First-principles data

1. Au2HgTe2 (Pmmn): HSE06 calculated band gap 0.0 eV
2. Pd2CuSn4 (R-3m): HSE12 calculated band gap 0.0 eV
3. PbCO2Cl (C2/m): PBEsol calculated band gap 2.8 eV
4. C15 NbCr2 (Fd-3m), +1.6% uniaxial strain along [001]: r²SCAN calculated band gap 0.0 eV
5. RuGa2Al6 (P-62m): rev-vdW-DF2 calculated band gap 0.0 eV
6. CaNi2Ge2 (I4/mmm): HISS calculated band gap 0.0 eV
7. K2AcScSe4 (P2/m): DSH calculated band gap 3.4 eV
8. Fe4PtNi (Cmmm): MVS calculated band gap 0.0 eV
9. HfSeTe (P3m1), at 3 GPa: HSE06+D3(BJ) calculated band gap 0.0 eV
10. Cu2MgGeSe4 (I-42m), on the lattice of Cu2CdGeSe4: r²SCAN calculated band gap 0.4 eV
11. CsK2ScP2O8 (P-3m1), -1.2% uniaxial strain along [11-20]: HSEsol calculated band gap 6.3 eV
12. CuGePS (R3m): HSE06 calculated band gap 0.7 eV
13. Li3Tl (Fm-3m), at 3 GPa: BEEF-vdW calculated band gap 0.0 eV
14. Pb2Cd3S3Te2 (R3m): HSE06 calculated band gap 0.7 eV
15. TiMoGe4 (Cmmm): HSE06 calculated band gap 0.0 eV
16. Cd2Hg2SeTe3 (P3m1): HSE06 calculated band gap 0.2 eV
17. LaNiSi2 (R3m), on the lattice of SrNiSi2: r²SCAN calculated band gap 0.0 eV
18. Cd2Zn3S2Te3 (R3m), +0.8% biaxial strain in the (0001) plane: DD-RSH-CAM calculated band gap 1.3 eV
19. Si5C3 (R3m), +1% uniaxial strain along [0001]: HSE12s calculated band gap 0.0 eV
20. CuAgMnSiTe4 (I-4): HSE06 calculated band gap 1.3 eV
21. Na2SrSiO4 (I-42m): optB88-vdW calculated band gap 3.9 eV
22. AlBN2 (Pmn21): r²SCAN calculated band gap 4.9 eV
23. ordered HgS0.125Se0.875 (P3m1), on the lattice of Cd8SSe7: TASK calculated band gap 0.0 eV
24. ZnPtAl5 (P4/mmm), on the lattice of MgPtAl5: HISS calculated band gap 0.0 eV